{"compound": "ordered TiTa0.5Nb0.5Ru2", "space_group": "P4/mmm, No. 123", "method": "PBEsol", "average DOS within approximately ±0.2 eV of the Fermi level [states/eV per atom]": 0.971, "Voigt–Reuss–Hill shear modulus [GPa]": 76.12, "isotropic Young's modulus in the Voigt–Reuss–Hill (VRH) scheme [GPa]": 207.3, "elastic modulus C11 [GPa]": 360.6, "elastic modulus C12 [GPa]": 177.4, "elastic modulus C13 [GPa]": 211.0}